Simulation summary

Formula & Space group & Theory & B_0 [GPa] \\
\hline
Rb₂SiF₆ & No. 225 & r²SCAN+rVV10 & 25 \\